| Formula | Space group | Method | Elastic modulus C13 [GPa] | Elastic modulus C33 [GPa] | Elastic modulus C44 [GPa] | Isotropic Poisson ratio (VRH) | Aggregate compressional wave velocity V_P [km s⁻¹] | Speed of sound (shear waves, polycrystal) [km s⁻¹] |
|---|---|---|---|---|---|---|---|---|
| Ca4GeS5 | I4 | PBEsol | 19.40 | 132.5 | 28.16 | 0.233 | 6.115 | 3.607 |